A Ga atom (bonded to 5 O; 3.93 Å from the defect) at an O vacancy (charge +2; the missing O was bonded to 2 In and 1 Ga; nearest metals In at 2.4 Å, In at 2.5 Å, Ga at 2.9 Å, Ga at 3.0 Å and Zn at 3.1 Å) in low-density amorphous structure of InGaZnO4 at 5.53 grams per cubic centimetre was studied in HSE06 on r2SCAN geometries (remark: such values missed their lab check; a learned potential made the glass), where its ⁷¹Ga C_Q equals 20.6 MHz.

Within ωB97M-V//ωB97X-D3(BJ), the breakup of the free diatomic anion TiH⁻ into Ti⁻ and a neutral hydrogen atom (remark: not checked against measurements) is found to have an E_diss at 0 K of 2.88 eV.

the gas-phase dissociative ionization e⁻ + SnMe3(O2CH) → SnMe3 + O2CH⁺ (rearranged) + 2 e⁻ was studied in PBE0-D3(BJ)//ωB97X-D3(BJ) (remark: not checked against measurements), where its 0 K thermochemical threshold energy equals 11.72 eV.

The recoil ejection of SiF from the surface of Si(100)-(2×1), with one Cl on each dimer atom, then modified (Cl replaced by F: 6.8 per nm²) (kick along the outward normal to the group SiF as a whole, which has 3 Si-Si bonds to the surface and whose Si lies 1.51 Å below the highest atom, 1.18 nm² cell at 0 K) was studied in PBEsol on r2SCAN geometries (remark: the same calculation in r2SCAN missed its lab check on differences between elements' cohesive energies), where its single-point removal energy of neutral SiF with no geometry optimization equals 6.13 eV.

Within ωB97M-V//r2SCAN+rVV10, SF4 adsorbed on fluorinated monoclinic HfO2(-111), with 18.3 F per nm² (coverage 0.76 per nm², reacted: split into SF3 (unbound) and F (on Hf), 1 S-F bond opened) (remark: not checked against measurements; the surface is metastable, as it has a lower form; other products may be lower) is found to have an adsorption energy with surface reaction, referenced to the gas-phase molecule (exothermic negative) of -1.08 eV.

Within RPBE//rev-vdW-DF2, SiCl3OC(CH3)(CHC(CH3)(O))* → acac* + SiCl3* on the Si-terminated IrSi(011) surface (b < a < c) (acac: acetylacetonate) (remark: not checked against measurements; a lower, chelated state may have been missed) is found to have a reaction energy at infinite separation of the adsorbed species of -0.37 eV.

Within r2SCAN meta-GGA, titanium nitride (TiN) (space group Fm-3m, no. 225) (tensile axis ∥ [110], all other σij = 0) (remark: past the first instability in r2SCAN) is found to have a strain energy at 30% tensile strain of 655.7 meV atom⁻¹, a strain energy at 32.5% tensile strain of 729.3 meV atom⁻¹, a strain energy at 35% tensile strain of 803.1 meV atom⁻¹, a strain energy at 37.5% tensile strain of 876.8 meV atom⁻¹, a strain energy at 40% tensile strain of 950.0 meV atom⁻¹ and a strain energy at 42.5% tensile strain of 1022.6 meV atom⁻¹.

The reaction S(surface) + H2O(g) → O(surface) + H2S(g) on MoS2 monolayer with O on 0.7 S sites per nm² (simulation cell with a 1.40 nm² cross-section parallel to the surface) was studied in rev-vdW-DF2//r2SCAN+rVV10 (remark: not checked against measurements), where its ΔEr averaged over coverage from 0 to this value equals 1.11 eV.

Within transition-state theory on rev-vdW-DF2//r2SCAN+rVV10, the reaction SiH3(NiPr2) → SiH2(NiPr2)* + H* (SiH3(NiPr2) = (diisopropylamino)silane) at a full inhibitor layer of aniline (bound by aniline → C6H6N* + ½ H2; 5.4 per nm²), less one molecule per cell, on clean (111) facet of Cu (surface cell area 1.48 nm², p = 10 Pa) (remark: not checked against measurements; assumes that the H is carried off; from a constrained structure, not a true saddle; with estimated vibrations) is found to have a log10 of the net turnover frequency in s⁻¹ at 150 °C, neglecting competing reactions of -25.2, a log10 of the net turnover frequency in s⁻¹ at 250 °C, neglecting competing reactions of -20.6 and a log10 of the net turnover frequency in s⁻¹ at 350 °C, neglecting competing reactions of -17.5.

Within RPBE//rev-vdW-DF2, adsorbed CH3NH2 on Co/Si-terminated CoSi2(110) (remark: the same calculation in rev-vdW-DF2 missed its lab check) is found to have an adsorption energy E_ads (negative = bound) of -0.65 eV and a ΔE_form with CH4, NH3 and H2 gases as the energy reference of 0.51 eV.

Within ωB97M-V//ωB97X-D3(BJ), the gas-phase dissociative ionization e⁻ + GeMe3Cl → GeMe2Cl⁺ + CH3 + 2 e⁻ (remark: not checked against measurements) is found to have a 0 K thermochemical threshold energy of 10.30 eV.

A Zn atom (bonded to 4 O; 3.31 Å from the defect) at interstitial H (charge -1; as a hydroxyl; nearest metals Zn at 2.3 Å, In at 2.5 Å, In at 2.6 Å, In at 2.6 Å and In at 2.8 Å) in amorphous mixed oxide of indium, gallium and zinc in the atomic proportions 4:1:1 was studied in HSE06 on r2SCAN geometries (remark: such values missed their lab check; a learned potential made the glass; it may ionize in a larger cell; metals trap two of the electrons, and in HSE06 such forms are almost never as stable as charge +1), where its ⁶⁷Zn quadrupolar coupling constant C_Q equals 18.2 MHz.

Lanthanum substituting for gallium in gallium antimonide (GaSb) was studied in r2SCAN+rVV10, where its distance between La and its nearest neighbor Sb in the +2 charge state equals 3.08 Å, its magnitude of the La displacement from its lattice site for defect charge +2 equals 1.36 Å, its distance between La and its nearest neighbor Sb in the 0 charge state equals 2.96 Å and its magnitude of the La displacement from its lattice site for defect charge 0 equals 1.76 Å.

Within HSE06 on r2SCAN geometries, a Zn atom (bonded to 4 O at 1.89 to 2.08 Å) in amorphous mixed oxide of indium, gallium and zinc in the atomic proportions 4:2:3 (defect-free quenched configuration #2) (remark: such values missed their lab check; a learned potential made the glass) is found to have a ⁶⁷Zn quadrupolar coupling constant C_Q of -34.1 MHz.

Within DFT (PBEsol), the (10-10) facet of ruthenium (Ru) (space group P63/mmc, no. 194) (unreconstructed, terrace cut so that the smaller interplanar distance is outermost) (remark: not checked against measurements) is found to have a work function φ of 4.89 eV. Measurements on Ru (hcp, P63/mmc) find a work function of 5.14 eV (single crystal, (10-10) face).

Within rev-vdW-DF2, free-standing 1T-HfS2 monolayer with Br at the S site is found to have a stable charge state at midgap Fermi level of 1 e.

the gas-phase dissociative ionization e⁻ + c-Si5H10 → H9Si5⁺ (SMILES [SiH]1[SiH2][SiH2][SiH2][SiH2]1) + H + 2 e⁻ (parent molecule: cyclopentasilane) was studied in ωB97M-V//ωB97X-D3(BJ) (remark: not checked against measurements), where its 0 K thermochemical threshold energy equals 10.28 eV.

Within HSE06 on r2SCAN geometries, an O atom (bonded to 2 In and 2 Zn at 2.04 to 2.28 Å) in amorphous In-Ga-Zn oxide (In:Ga:Zn = 5:1:6) (defect-free, quenched sample 3) (remark: such values missed their lab check; a learned potential made the glass) is found to have a ¹⁷O quadrupolar coupling constant C_Q of -2.15 MHz.

Within scalar-relativistic PBE0, a two-atom system of uncharged Co and Rb in free space (lowest-lying state found, measured from the free-atom dissociation limit) (remark: not checked against measurements) is found to have an interatomic potential at 0.6 Å of 904.4 eV, an interatomic potential at 0.7 Å of 528.5 eV, an interatomic potential at 0.8 Å of 300.1 eV, an interatomic potential at 0.9 Å of 174.3 eV, an interatomic potential at 1 Å of 105.0 eV and an interatomic potential at 1.1 Å of 65.03 eV.

Tungsten substituting for yttrium in YAG (YAG) was studied in r2SCAN meta-GGA, where its distance between W and its nearest neighbor O in the +3 charge state equals 2.04 Å, its magnitude of the W displacement from its lattice site for defect charge +3 equals 0.01 Å, its distance between W and its nearest neighbor O in the 0 charge state equals 2.24 Å, its magnitude of the W displacement from its lattice site for defect charge 0 equals 0.00 Å, its distance between W and its nearest neighbor O in the -1 charge state equals 2.26 Å and its magnitude of the W displacement from its lattice site for defect charge -1 equals 0.18 Å.

CH2CNC* dissociation into CH2C* and CN* on Ni(111) was studied in RPBE//rev-vdW-DF2 (remark: not checked against measurements), where its reaction energy at infinite separation of the adsorbed species equals -0.59 eV.

Within transition-state theory on rev-vdW-DF2//r2SCAN+rVV10 (no better than guessing on published processes), the initial uptake of HfCl4 after the inhibitor trimethoxy(propyl)silane (100 Pa; a layer with a one-molecule gap in each cell wherever it stays) on Cu2O(100) with 5.6 bridging OH per nm² (a model of copper's native oxide) versus amorphous SiO2 with 4.1 OH per nm² (precursor at 10 Pa) (remark: this method missed its lab check on sticking probabilities; first steps on ideal surfaces, not a film's selectivity; one patch of a glass that a learned potential made; the slab has a lower form; this approach missed its lab check on selectivity) is found to have a log10 of the uptake rate on oxidised Cu over that on SiO2 at 150 °C of 0.0, a log10 of the uptake rate on oxidised Cu over that on SiO2 at 250 °C of 0.3 and a log10 of the uptake rate on oxidised Cu over that on SiO2 at 350 °C of 0.7.

Oxygen substituting for carbon complexed with a silicon vacancy in 4H-silicon carbide (4H polytype, charge -2, on the Si site with 4 C at 1.88 to 1.89 Å and the C site with 4 Si at 1.88 to 1.90 Å, atom: Si with 1 O at 1.83 Å and 3 C at 1.85 to 1.87 Å, 1.8 Å from the defect) was studied in r2SCAN meta-GGA, where its ground-state Bader charge of Si equals 2.80 e and its defect-induced change in the Bader charge on silicon equals 0.06 e.

an excess hydrogen atom in a-Ti42Si8N50 (mean over sampled cells, zero-point vibrations neglected) was studied in PBEsol on rescaled r2SCAN geometries (remark: not checked against measurements; the glass itself settled at a site, which makes this unsure; a learned potential made the glass), where its energy change per atom on dissolving from H2 gas into the most stable site equals -0.65 eV.